[DFT-PBEsol] orthorhombic Ga₄AlAs₅(100) slab (Imm2, No. 44), t_film = 6.0 Å: electron affinity = 4.91 eV
[r2SCANh] rhombohedral HgSnCO(112̄0) slab (R3m, No. 160), t_film = 7.2 Å: electron affinity = 4.41 eV
[r2SCAN+D3(BJ)] α-Ga2O3 (R-3c), (0001) surface, 9.0 Å film: electron affinity = 3.52 eV [experiment: Ga2O3 (C2/m): electron affinity = 4 eV]
[DFT-PBEsol] zinc-blende aluminum monophosphide(110) slab, t_film = 15.5 Å: electron affinity = 4.60 eV
[PBE+D3(BJ)] rhombohedral Al₂PAs(112̄0) slab (R3m, No. 160), t_film = 6.0 Å: electron affinity = 5.08 eV
[DFT (LDA)] tetragonal In₂AlSb₃(100) slab (I4̄m2, No. 119), t_film = 9.2 Å: electron affinity = 3.96 eV
[DFT-PBEsol] rhombohedral ZnHgSSe(112̄0) slab (R3m, No. 160), t_film = 8.1 Å: electron affinity = 4.51 eV
[PBEsol+D3] rhombohedral Ga₄AlSb₅(112̄0) slab (R3m, No. 160), t_film = 6.6 Å: electron affinity = 4.49 eV
[HSE06@PBE] trigonal magnesium silicon nitride(112̄0) slab (P3m1, No. 156), t_film = 6.2 Å: electron affinity = 2.79 eV
[PBE0@PBE] monoclinic hafnium zirconate(010) slab (P2₁/m, No. 11), t_film = 5.4 Å: electron affinity = 1.87 eV
[DFT-r2SCAN] HfS3 (P21/m), sheet, 2 layers: electron affinity = 4.75 eV
[HSE06@PBE] Y2O3 (R-3c), (0001) surface, 5.1 Å film: electron affinity = 1.09 eV [experiment: Y2O3 (Ia-3): electron affinity = 1.84 eV]
[LAK] PtS2, neutral S-on-Pt antisite in a sheet, 36-atom cell: electron affinity = 4.72 eV
[DFT-PBE] antifluorite dipotassium monosulfide(111) slab, t_film = 12.7 Å: electron affinity = 1.14 eV
[HSE06@PBE] orthorhombic Hg₂GeO₄ (Fddd, No. 70), freestanding sheet, 1L: electron affinity = 4.07 eV
[DFT-PBE] ScTeI, freestanding sheet (remark: doubtful): electron affinity = 4.46 eV